Computed values

PBEsol run on Ag1 Ti4 Zn1 (P4/mmm) finished: mean atomic volume = 16.1 Å^3/atom
PBEsol run on Mg6 S5 Se1 (C2/m) finished: mean atomic volume = 17.9 Å^3/atom
MACE-MPA-0 (machine-learned potential) run on CoNiCu5 (C2/c) finished: mean atomic volume = 11.7 Å^3/atom
HSE06 run on Be1 Ge2 Mg1 N4 (Ama2) finished: mean atomic volume = 10.4 Å^3/atom
PBEsol run on Ni6 Pt1 (R-3) finished: mean atomic volume = 11.1 Å^3/atom
PBEsol run on AuAlS2 (P2/c) finished: mean atomic volume = 18.4 Å^3/atom
PET-MAD-S 1.6 (machine-learned potential) run on Al3 As4 Ga2 P1 (R3m) finished: mean atomic volume = 22.4 Å^3/atom
r²SCAN+D3(BJ) run on Ag1 Br1 Cl1 (Cm) finished: mean atomic volume = 25.6 Å^3/atom